DFT results

r2SCAN+rVV10 predicts that a (102)-oriented BeCdS2 surface (space group I-42d, no. 122) has an ionization potential (IP) of 6.51 eV. r2SCAN+rVV10 predicts that a (0001)-oriented Bi2CaSe4 surface (space group R-3m, no. 166) has an ionization potential (IP) of 6.31 eV.